DFT results

r2SCAN+rVV10//rev-vdW-DF2 predicts that OH on Mo(321) precovered with 1.2 ethylbenzene molecules per nm² (1.67 nm² cell, PhEt: ethylbenzene) (remark: the same calculation in rev-vdW-DF2 missed its lab check on clean surfaces; the clean surface's cell may differ in width) has a change in adsorption energy from the clean surface (positive if weaker) of 0.04 eV.

transition-state theory on rev-vdW-DF2//r2SCAN+rVV10 gives the reaction O-H* + O-Ta(OH)4* → (O)2Ta(OH)3* + H2O (condensation; following O-H* + TaCl5 → O-TaCl4* + HCl and then O-TaCl4* + H2O → O-TaCl3(OH)* + HCl and then O-TaCl3(OH)* + H2O → O-TaCl2(OH)2* + HCl and then O-TaCl2(OH)2* + H2O → O-TaCl(OH)3* + HCl and then O-TaCl(OH)3* + H2O → O-Ta(OH)4* + HCl; the grafted Ta is bonded to one O and two OH of the surface) on α-Al2O3(0001) bearing 15.3 bridging OH per nm² (hydroxylated) (periodic cell with a 1.37 nm² cross section) (remark: not checked against measurements; the products lie above the transition state) a log10 of the rate constant of crossing the barrier in s⁻¹ (100 °C) of 7.6, a log10 of the rate constant of crossing the barrier in s⁻¹ (200 °C) of 8.7, a log10 of the rate constant of crossing the barrier in s⁻¹ (300 °C) of 9.4 and a log10 of the rate constant of crossing the barrier in s⁻¹ (400 °C) of 9.9.

HSE06 ΔSCF on r2SCAN+rVV10 geometries predicts that a C atom (in C6H16NSi; bonded to 3 H and C; C-C 1.54 Å; one of 3 alike) of reacted SiH3(NiPr2) (split into C6H16NSi (on Ga and N) and H (on Ga)) on clean GaN(10-10) (coverage = 1.01/nm2) (remark: not checked against measurements; other products may be lower) has a core-level C 1s binding-energy shift (relative to C bonded to 3 H and C in gaseous SiH3(NiPr2)) of 0.16 eV.

LAK on r2SCAN geometries gives ZnTe (F-43m) with N on 3.12% of the Te sites (5.6×10²⁰ cm⁻³) (periodic array of neutral dopants, at the undoped r2SCAN+rVV10 lattice, no spin-orbit coupling) (remark: not checked against measurements) a band velocity relative to the undoped band's (corrected for the array's band folding, at the Fermi surface) of 0.95, a spectral weight kept by the unfolded band (at the Fermi surface) of 90 %, a share of the band on N (at the Fermi surface) of 1.0 % and a share of the band on the replaced atom before doping (at the Fermi surface) of 2.6 %.